DFT results

formula, functional, remark, standard deviation over sites of the transition level (+1/-1) [eV]
O-site F dopant in low-density a-InGaZnO₄ (4.75 g/cc), HISS, "a learned potential made the glass; not checked against measurements; some of its traps are shallow in r2SCAN, and may ionise in a larger cell", 0.27